Simulation summary

formula & case & theory & remark & greatest recoil energy of any of the slab's F atoms [eV] \\
\hline
m-HfO2(-111) fluorinated to 18.3 F atoms/nm² & one impact of a neutral 50 eV Ar atom, incident at 75° from the normal, on a line that passes 1.62 Å from F 0.6 Å above the top and 1.93 Å from F 1.8 Å above the top, slab at 0 K & r²SCAN molecular dynamics & one trajectory, not a mean & 6.75 \\